{"formula": "amorphous InGaZnO_x (In/Ga/Zn molar ratio 2/1/1)", "case": "O atom (neighbours Ga at 1.90 Å (which has 4 O), In at 2.11 Å (4 O), In at 2.17 Å (5 O); 2.47 Å from the defect) at an O vacancy (charge +1; the missing O was bonded to 3 In and 1 Zn; nearest metals In at 2.1 Å, Zn at 2.2 Å, In at 2.2 Å, In at 2.6 Å and Ga at 3.3 Å)", "xc": "HSE06 on r2SCAN geometries", "remark": "a learned potential made the glass; it may ionize in a larger cell; this form is never the stable one in HSE06", "s-orbital spin population in the atom's PAW sphere [electrons]": 0.011, "p-orbital spin population in the atom's PAW sphere [electrons]": 0.022}
{"formula": "amorphous In-Ga-Zn oxide (In:Ga:Zn = 1:4:1)", "case": "H atom (neighbours Ga at 1.59 Å (which has 3 O), Ga at 1.92 Å (5 O); nearest O at 2.46 and 2.57 Å) at an O vacancy holding one H (charge 0; as H on metal; the missing O was bonded to 1 In and 3 Ga; nearest metals Ga at 1.8 Å, Ga at 2.0 Å, Ga at 2.4 Å, In at 2.5 Å and Ga at 3.3 Å)", "xc": "HSE06 on r2SCAN geometries", "remark": "a learned potential made the glass; this form is never the stable one in HSE06", "s-orbital spin population in the atom's PAW sphere [electrons]": 0.000}
{"formula": "amorphous Ga-Zn oxide (Ga:Zn = 1:2)", "case": "Zn atom (neighbours O at 1.96, 1.98, 2.00 and 2.21 Å; nearest metal Ga at 2.88 Å; 2.46 Å from the defect) at an O vacancy (charge +1; the missing O was bonded to 2 Ga and 1 Zn; nearest metals Ga at 1.7 Å, Zn at 1.9 Å, Zn at 2.5 Å, Ga at 3.2 Å and Zn at 3.6 Å)", "xc": "LAK on r2SCAN geometries", "remark": "a learned potential made the glass; this form is never the stable one in HSE06", "s-orbital spin population in the atom's PAW sphere [electrons]": 0.002, "p-orbital spin population in the atom's PAW sphere [electrons]": 0.003, "d-orbital spin population in the atom's PAW sphere [electrons]": 0.006}
{"formula": "a-In-Zn-O (cation ratio In:Zn = 1:3)", "case": "Zn atom (neighbours O at 1.92, 1.93 and 2.03 Å; nearest metal Zn at 2.59 Å; 1.8 Å from the defect) with the most spin in its sphere at an O vacancy (charge +1; the missing O was bonded to 2 In and 2 Zn; nearest metals Zn at 1.8 Å, Zn at 2.3 Å, In at 2.4 Å, In at 2.6 Å and Zn at 2.8 Å)", "xc": "HSE06 on r2SCAN geometries", "remark": "a learned potential made the glass; it may ionize in a larger cell; this form is never the stable one in HSE06", "s-orbital spin population in the atom's PAW sphere [electrons]": 0.079, "p-orbital spin population in the atom's PAW sphere [electrons]": 0.060, "d-orbital spin population in the atom's PAW sphere [electrons]": -0.003}
{"formula": "a-Ga-Zn-O (cation ratio Ga:Zn = 2:1)", "case": "Ga atom (neighbours O at 1.84, 1.87 and 1.88 Å; nearest metal Zn at 2.80 Å; 2.07 Å from the defect) with the most spin in its sphere at an O vacancy (charge +1; the missing O was bonded to 2 Ga and 1 Zn; nearest metals Zn at 1.9 Å, Ga at 2.1 Å, Ga at 2.3 Å, Ga at 3.5 Å and Zn at 3.8 Å)", "xc": "HSE06 on r2SCAN geometries", "remark": "a learned potential made the glass; this form is never the stable one in HSE06", "s-orbital spin population in the atom's PAW sphere [electrons]": 0.083, "p-orbital spin population in the atom's PAW sphere [electrons]": 0.108, "d-orbital spin population in the atom's PAW sphere [electrons]": 0.011}
{"formula": "a-In-Ga-O (cation ratio In:Ga = 1:1)", "case": "O atom (neighbours Ga at 1.87 Å (which has 4 O), In at 2.14 Å (5 O), In at 2.14 Å (4 O); 2.34 Å from the defect) at an O vacancy (charge +1; the missing O was bonded to 2 In and 1 Ga; nearest metals Ga at 1.7 Å, In at 1.9 Å, In at 2.7 Å, Ga at 3.1 Å and Ga at 3.3 Å)", "xc": "LAK on r2SCAN geometries", "remark": "a learned potential made the glass; this form is never the stable one in HSE06", "s-orbital spin population in the atom's PAW sphere [electrons]": 0.005, "p-orbital spin population in the atom's PAW sphere [electrons]": 0.071}
{"formula": "amorphous InGaZnO4 of low density (4.75 g/cm³)", "case": "Zn atom (neighbours O at 1.92, 1.92, 1.99 and 2.08 Å; nearest metal Ga at 3.04 Å; 3.24 Å from the defect) at interstitial H (charge 0; as H on metal; nearest metals Zn at 1.6 Å, In at 2.1 Å, Zn at 3.2 Å, In at 3.5 Å and Ga at 3.6 Å)", "xc": "HSE06 on r2SCAN geometries", "remark": "a learned potential made the glass; the structure isn't a minimum in HSE06; this form is never the stable one in HSE06", "s-orbital spin population in the atom's PAW sphere [electrons]": -0.002, "p-orbital spin population in the atom's PAW sphere [electrons]": -0.002, "d-orbital spin population in the atom's PAW sphere [electrons]": 0.008}
{"formula": "amorphous In-Zn oxide (In:Zn = 1:1)", "case": "Zn atom (neighbours O at 2.03, 2.05, 2.06 and 2.08 Å; H at 1.82 Å; nearest metal Zn at 2.97 Å; 1.82 Å from the defect) at interstitial H (charge 0; as H on metal; nearest metals Zn at 1.8 Å, Zn at 1.8 Å, Zn at 2.9 Å, Zn at 3.1 Å and In at 3.6 Å)", "xc": "LAK on r2SCAN geometries", "remark": "a learned potential made the glass; this form is never the stable one in HSE06", "s-orbital spin population in the atom's PAW sphere [electrons]": -0.009, "p-orbital spin population in the atom's PAW sphere [electrons]": 0.005, "d-orbital spin population in the atom's PAW sphere [electrons]": 0.055}
{"formula": "a-Ga-Zn-O (cation ratio Ga:Zn = 5:1)", "case": "Ga atom (neighbours O at 1.84, 1.88 and 1.89 Å; nearest metal Ga at 3.17 Å; 1.64 Å from the defect) with the most spin in its sphere at an O vacancy (charge +1; the missing O was bonded to 3 Ga; nearest metals Ga at 1.6 Å, Ga at 2.3 Å, Ga at 2.5 Å, Ga at 2.9 Å and Ga at 3.3 Å)", "xc": "LAK on r2SCAN geometries", "remark": "a learned potential made the glass; it may ionize in a larger cell; this form is never the stable one in HSE06", "s-orbital spin population in the atom's PAW sphere [electrons]": 0.155, "p-orbital spin population in the atom's PAW sphere [electrons]": 0.118, "d-orbital spin population in the atom's PAW sphere [electrons]": 0.000}
{"formula": "amorphous In-Zn oxide (In:Zn = 5:1)", "case": "H atom (neighbours In at 1.87 Å (which has 4 O), In at 2.11 Å (5 O), In at 2.19 Å (5 O); nearest O at 2.54 and 2.57 Å) at an O vacancy holding two H (charge +1; as two H on metals; the missing O was bonded to 3 In; nearest metals In at 2.1 Å, In at 2.1 Å, In at 2.2 Å, Zn at 3.3 Å and Zn at 3.4 Å)", "xc": "LAK on r2SCAN geometries", "remark": "a learned potential made the glass; the structure isn't a minimum in HSE06; this form is never the stable one in HSE06", "s-orbital spin population in the atom's PAW sphere [electrons]": 0.002}
{"formula": "a-Ga-Zn-O (cation ratio Ga:Zn = 1:5)", "case": "Zn atom (neighbours O at 1.88, 1.88 and 1.99 Å; nearest metal Zn at 2.76 Å; 2.18 Å from the defect) at an O vacancy (charge +1; the missing O was bonded to 1 Ga and 3 Zn; nearest metals Ga at 1.7 Å, Zn at 1.9 Å, Zn at 2.2 Å, Zn at 2.7 Å and Zn at 3.3 Å)", "xc": "DFT-r2SCAN", "remark": "a learned potential made the glass; the structure isn't a minimum in HSE06; this form is never the stable one in HSE06", "s-orbital spin population in the atom's PAW sphere [electrons]": 0.003, "p-orbital spin population in the atom's PAW sphere [electrons]": 0.009, "d-orbital spin population in the atom's PAW sphere [electrons]": 0.011}
{"formula": "amorphous In-Ga-Zn oxide (In:Ga:Zn = 1:3:2)", "case": "O atom (neighbours Ga at 1.84 Å (which has 3 O), Ga at 1.92 Å (5 O), Zn at 2.12 Å (4 O), In at 2.58 Å (6 O); 3.24 Å from the defect) at an O vacancy (charge +1; the missing O was bonded to 2 Ga and 1 Zn; nearest metals Ga at 1.9 Å, Ga at 1.9 Å, Zn at 2.8 Å, Ga at 3.2 Å and Ga at 3.3 Å)", "xc": "HSE06 on r2SCAN geometries", "remark": "a learned potential made the glass; this form is never the stable one in HSE06", "s-orbital spin population in the atom's PAW sphere [electrons]": 0.003, "p-orbital spin population in the atom's PAW sphere [electrons]": 0.083}
{"formula": "amorphous In-Ga oxide (In:Ga = 1:5)", "case": "In atom (neighbours O at 2.08, 2.12, 2.14, 2.23 and 2.25 Å; nearest metal Ga at 3.09 Å; 5.1 Å from the defect) at an O vacancy (charge +1; the missing O was bonded to 3 Ga; nearest metals Ga at 1.8 Å, Ga at 2.2 Å, Ga at 2.2 Å, Ga at 2.7 Å and Ga at 3.4 Å)", "xc": "HSE06 on r2SCAN geometries", "remark": "a learned potential made the glass; this form is never the stable one in HSE06", "s-orbital spin population in the atom's PAW sphere [electrons]": 0.003, "p-orbital spin population in the atom's PAW sphere [electrons]": 0.001, "d-orbital spin population in the atom's PAW sphere [electrons]": 0.001}
{"formula": "amorphous In-Zn oxide (In:Zn = 1:5)", "case": "In atom (neighbours O at 2.11, 2.12, 2.17, 2.20 and 2.26 Å; nearest metal In at 3.10 Å; 5.67 Å from the defect) at an O vacancy (charge +1; the missing O was bonded to 3 In; nearest metals In at 1.9 Å, In at 2.2 Å, In at 2.9 Å, Zn at 3.1 Å and Zn at 3.2 Å)", "xc": "HSE06 on r2SCAN geometries", "remark": "a learned potential made the glass; it may ionize in a larger cell; this form is never the stable one in HSE06", "s-orbital spin population in the atom's PAW sphere [electrons]": 0.001, "p-orbital spin population in the atom's PAW sphere [electrons]": 0.000, "d-orbital spin population in the atom's PAW sphere [electrons]": 0.000}
{"formula": "amorphous InGaZnO_x (In/Ga/Zn molar ratio 4/2/3)", "case": "O atom (neighbours Zn at 2.04 Å (which has 4 O), In at 2.17 Å (5 O), In at 2.24 Å (5 O), In at 2.26 Å (5 O); 2.33 Å from the defect) at interstitial H (charge 0; as H on metal; nearest metals In at 2.0 Å, In at 2.2 Å, Ga at 2.3 Å, In at 2.5 Å and In at 3.3 Å)", "xc": "HSE06 on r2SCAN geometries", "remark": "a learned potential made the glass; this form is never the stable one in HSE06", "s-orbital spin population in the atom's PAW sphere [electrons]": 0.004, "p-orbital spin population in the atom's PAW sphere [electrons]": 0.092}
{"formula": "amorphous InGaZnO_x (In/Ga/Zn molar ratio 2/1/3)", "case": "Zn atom (neighbours O at 1.89, 1.96 and 1.98 Å; nearest metal In at 2.77 Å; 1.91 Å from the defect) with the most spin in its sphere at an O vacancy (charge +1; the missing O was bonded to 3 In and 1 Zn; nearest metals Zn at 1.9 Å, In at 2.1 Å, In at 2.6 Å, In at 2.6 Å and In at 3.2 Å)", "xc": "HSE06 on r2SCAN geometries", "remark": "a learned potential made the glass; it may ionize in a larger cell; this form is never the stable one in HSE06", "s-orbital spin population in the atom's PAW sphere [electrons]": 0.067, "p-orbital spin population in the atom's PAW sphere [electrons]": 0.063, "d-orbital spin population in the atom's PAW sphere [electrons]": 0.006}
{"formula": "amorphous Ga-Zn oxide (Ga:Zn = 1:1)", "case": "O atom (neighbours Ga at 1.83 Å (which has 3 O), Zn at 1.97 Å (4 O), Ga at 2.11 Å (5 O); 2.0 Å from the defect) at an O vacancy holding one H (charge 0; as H on metal; the missing O was bonded to 2 Ga and 2 Zn; nearest metals Zn at 1.9 Å, Zn at 2.0 Å, Ga at 2.4 Å, Ga at 2.4 Å and Zn at 3.1 Å)", "xc": "LAK on r2SCAN geometries", "remark": "a learned potential made the glass; this form is never the stable one in HSE06", "s-orbital spin population in the atom's PAW sphere [electrons]": 0.010, "p-orbital spin population in the atom's PAW sphere [electrons]": 0.114}
{"formula": "amorphous In-Ga-Zn oxide (In:Ga:Zn = 3:1:2)", "case": "In atom (neighbours O at 2.04, 2.07, 2.07, 2.19 and 2.39 Å; nearest metal Ga at 2.89 Å; 4.41 Å from the defect) at an O vacancy holding two H (charge +1; as two H on metals; the missing O was bonded to 2 In, 1 Ga and 1 Zn; nearest metals In at 2.1 Å, In at 2.1 Å, Ga at 2.3 Å, Zn at 2.8 Å and Ga at 3.3 Å)", "xc": "LAK on r2SCAN geometries", "remark": "a learned potential made the glass; this form is never the stable one in HSE06", "s-orbital spin population in the atom's PAW sphere [electrons]": 0.002, "p-orbital spin population in the atom's PAW sphere [electrons]": 0.004, "d-orbital spin population in the atom's PAW sphere [electrons]": 0.001}
{"formula": "amorphous InGaZnO_x (In/Ga/Zn molar ratio 1/3/6)", "case": "In atom (neighbours O at 2.05, 2.12, 2.15, 2.25 and 2.27 Å; nearest metal Zn at 3.01 Å; 2.6 Å from the defect) at an O vacancy (charge +1; the missing O was bonded to 3 In and 1 Zn; nearest metals In at 2.3 Å, Zn at 2.5 Å, In at 2.5 Å, In at 2.6 Å and In at 3.0 Å)", "xc": "LAK on r2SCAN geometries", "remark": "a learned potential made the glass; it may ionize in a larger cell; this form is never the stable one in HSE06", "s-orbital spin population in the atom's PAW sphere [electrons]": 0.011, "p-orbital spin population in the atom's PAW sphere [electrons]": 0.002, "d-orbital spin population in the atom's PAW sphere [electrons]": 0.002}
{"formula": "a-In-Zn-O (cation ratio In:Zn = 2:1)", "case": "In atom (neighbours O at 2.12, 2.14, 2.14, 2.14 and 2.18 Å; nearest metal Zn at 3.18 Å; 4.81 Å from the defect) at an O vacancy holding one H (charge 0; as H on metal; the missing O was bonded to 2 In and 1 Zn; nearest metals In at 2.0 Å, In at 2.0 Å, Zn at 3.0 Å, Zn at 3.3 Å and In at 3.7 Å)", "xc": "HSE06 on r2SCAN geometries", "remark": "a learned potential made the glass; it may ionize in a larger cell; this form is never the stable one in HSE06", "s-orbital spin population in the atom's PAW sphere [electrons]": 0.002, "p-orbital spin population in the atom's PAW sphere [electrons]": 0.000, "d-orbital spin population in the atom's PAW sphere [electrons]": 0.000}
{"formula": "amorphous InGaZnO_x (In/Ga/Zn molar ratio 2/3/1)", "case": "O atom (neighbours Ga at 2.01 Å (which has 5 O), Ga at 2.02 Å (5 O), In at 2.10 Å (4 O), In at 2.25 Å (5 O); 3.41 Å from the defect) at an O vacancy (charge +1; the missing O was bonded to 1 In, 1 Ga and 1 Zn; nearest metals Ga at 1.7 Å, Zn at 2.0 Å, In at 2.1 Å, In at 3.2 Å and Zn at 3.5 Å)", "xc": "LAK on r2SCAN geometries", "remark": "a learned potential made the glass; this form is never the stable one in HSE06", "s-orbital spin population in the atom's PAW sphere [electrons]": 0.005, "p-orbital spin population in the atom's PAW sphere [electrons]": 0.051}
{"formula": "amorphous InGaZnO_x (In/Ga/Zn molar ratio 5/1/6)", "case": "Zn atom (neighbours O at 1.91, 1.94, 1.96 and 2.37 Å; nearest metal Zn at 2.72 Å; 3.84 Å from the defect) at an O vacancy holding one H (charge 0; as H on metal; the missing O was bonded to 3 In and 1 Zn; nearest metals Zn at 1.9 Å, In at 2.5 Å, Zn at 2.6 Å, In at 2.6 Å and In at 2.8 Å)", "xc": "DFT-r2SCAN", "remark": "a learned potential made the glass; the structure isn't a minimum in HSE06; it may ionize in a larger cell; this form is never the stable one in HSE06", "s-orbital spin population in the atom's PAW sphere [electrons]": 0.024, "p-orbital spin population in the atom's PAW sphere [electrons]": 0.020, "d-orbital spin population in the atom's PAW sphere [electrons]": 0.007}
{"formula": "a-In-Zn-O (cation ratio In:Zn = 1:2)", "case": "H atom (neighbours Zn at 1.64 Å (which has 3 O), Zn at 1.73 Å (3 O); nearest O at 2.65 and 2.77 Å) at an O vacancy holding one H (charge 0; as H on metal; the missing O was bonded to 1 In and 3 Zn; nearest metals Zn at 2.0 Å, Zn at 2.2 Å, Zn at 2.3 Å, In at 2.4 Å and Zn at 2.7 Å)", "xc": "LAK on r2SCAN geometries", "remark": "a learned potential made the glass; it may ionize in a larger cell; this form is never the stable one in HSE06", "s-orbital spin population in the atom's PAW sphere [electrons]": 0.007}
{"formula": "amorphous InGaZnO_x (In/Ga/Zn molar ratio 4/1/1)", "case": "Ga atom (neighbours O at 1.79, 1.82 and 1.87 Å; nearest metal Zn at 2.74 Å; 1.77 Å from the defect) with the most spin in its sphere at an O vacancy (charge +1; the missing O was bonded to 1 In, 1 Ga and 2 Zn; nearest metals Ga at 1.8 Å, In at 2.3 Å, Zn at 2.3 Å, Zn at 2.5 Å and Zn at 3.4 Å)", "xc": "LAK on r2SCAN geometries", "remark": "a learned potential made the glass; it may ionize in a larger cell; this form is never the stable one in HSE06", "s-orbital spin population in the atom's PAW sphere [electrons]": 0.082, "p-orbital spin population in the atom's PAW sphere [electrons]": 0.095, "d-orbital spin population in the atom's PAW sphere [electrons]": 0.005}